{"formula": "Zr2TaSi2", "sg": "Cmmm, no. 65", "xc": "r²SCAN", "net magnetic moment μ [μB/atom]": 0.00}
{"formula": "Bi3IrO6", "sg": "Ia-3", "xc": "HSE06", "theoretical VBM–CBM gap [eV]": 1.26}
{"formula": "TaNb3In10", "sg": "Amm2", "xc": "r²SCAN", "net magnetic moment μ [μB/atom]": 0.00}
{"formula": "PbSn3O8", "sg": "Immm, no. 71", "xc": "r²SCAN", "theoretical Eg (direct) [eV]": 0.84}